hydroxylated α-cristobalite SiO2(101) (single silanols, 4.9 OH/nm²), reaction O-Si(SiCl3)Cl2* + NH3 → O-SiCl2(NH2)* + SiHCl3 (co-reactant's ligand exchange; following O-H* + Si2Cl6 → O-Si(SiCl3)Cl2* + HCl; the grafted Si is bonded to one O of the surface; SiCl3 = trichlorosilyl), 1.63 nm² cell | transition-state theory on HSE06-D3(BJ)//r2SCAN+rVV10 with a ωB97M-V cluster correction (remark: r2SCAN+rVV10 missed its lab check on barriers) | log10 of the rate constant of crossing the barrier in s⁻¹ (from the adsorbed state, 300 °C) 3.7 | log10 of the rate constant of crossing the barrier in s⁻¹ (from the adsorbed state, 400 °C) 5.0
clean Ge(001)-(2×1) apart from the reaction site, reaction In(CH3)2* → InCH3* + CH3* (decomposition of an adsorbed fragment; the group's CH3 moves to a surface Ge atom that is three or more bonds from its site, and its In atom bonds to a surface Ge atom that is two bonds from its site) at the two atoms of one dimer (Ge-In(CH3)2 and Ge-CH3), 2.56 nm² cell | transition-state theory on rev-vdW-DF2//r2SCAN+rVV10 (remark: r2SCAN+rVV10 missed its lab check on barriers; the reference surface relaxed to a lower form) | log10 of the rate constant of crossing the barrier in s⁻¹ (300 °C) 7.3 | log10 of the rate constant of crossing the barrier in s⁻¹ (400 °C) 8.0 | log10 of the rate constant of crossing the barrier in s⁻¹ (500 °C) 8.5